palladosilicide (Pd2Si), Ga as a dilute alloying solute by r2SCAN (remark: it replaces Si; with a chemical potential of -1.28 eV for the replaced atom) => heat of solution ΔH_sol from the pure element -1.31 eV
Sr2CaSn5 [Cmcm], (001) surface, ending in Sn over 2 Sr and, on the other side, ending in CaSn3 over Sn by r2SCAN => mean specific surface energy 0.56 J/m^2, directionally averaged mean tensile surface stress f 0.8 N/m
chalcopyrite CuGaTe2 [I-42d], interstitial Te by r²SCAN+rVV10 with HSE06 band edges => (+/0) CTL above the VBM 0.25 eV, (+/0) CTL below the CBM 1.15 eV
monoclinic HfO2 [P21/c], Al on Hf's site next to Sr on Hf's site by HSE06 (remark: the host may rearrange around Al_Hf–Sr_Hf(+1); a lower state of Al_Hf–Sr_Hf(+1) may be missing; the host may rearrange around Sr_Hf(+1)) => complex binding energy (positive if bound) for Al_Hf× + Sr_Hf• ⇌ (Al_Hf–Sr_Hf)• 1.30 eV
cubic Ba2YTaO6, tantalum antisite on the yttrium site, growth conditions most conducive to defect formation by r²SCAN with HSE06 band edges (remark: The perfect crystal gains by a distortion that a defect or a carrier set off in another calculation, so it is probably unstable at 0 K, and these numbers are for the undistorted form) => formation energy with the Fermi level at midgap -3.24 eV
CuAlSeS [No. 24], interstitial hydrogen by HSE06 => (+/-) CTL above the VBM 1.07 eV, (+/-) CTL below the CBM 1.55 eV
LiZn(CO3)(OH) [No. 31], oxygen vacancy defect, Wyckoff site 2a, x = 0, y = 0.53, z = 0.94 by r²SCAN with HSE06 band edges (remark: further charges may be stable) => (2+/0) CTL above the VBM 1.81 eV, (2+/0) CTL below the CBM 4.11 eV
C1b MnRhSb (111), Sb termination above Rh by r2SCAN => work function φ 4.70 eV
AgPd2F11 [No. 72] by r²SCAN+rVV10 => layer thickness z_max − z_min from atomic coordinates 4.15 Å, interlayer spacing in the crystal 5.10 Å, minimum interlayer atom–atom distance 2.59 Å
BiGaIr2S6 [No. 11], iridium antisite on the gallium site by HSE06 (remark: further charges may be stable) => (+/0) CTL above the VBM 0.26 eV, (+/0) CTL below the CBM 1.38 eV, (0/3-) CTL above the VBM 1.36 eV, (0/3-) CTL below the CBM 0.29 eV, (3-/4-) CTL above the VBM 1.55 eV, (3-/4-) CTL below the CBM 0.10 eV
ZrAu3 [No. 59] by r2SCAN => minimum Au–Au interatomic distance 2.87 Å, dNN(Zr–Au) 2.89 Å
BaMo0.75Sn0.25O3 [No. 123], chemically disordered alloy by HSE06 => computed bandgap energy 1.16 eV
ordered Cd0.2Zn0.8Te0.8Se0.2 (010) [No. 44], Zn termination above Te, Te, Zn and CdSe, from the bulk band edges by HSE06 => electron affinity 3.60 eV
Ba2SrTeO6 [R-3], Ba vacancy, in the growth that favours it most by r²SCAN with HSE06 band edges (remark: further charges may be stable) => formation energy with the Fermi level at midgap 0.22 eV
β1-Ni3Si (110), a half layer of Ni termination above NiSi by r2SCAN => surface energy per unit area 2.56 J/m^2
ordered Mg0.5Cd0.5Se (01-18) [No. 160], MgCdSe2 termination above MgCdSe2, from the bulk band edges by r²SCAN+rVV10 => electron affinity 4.30 eV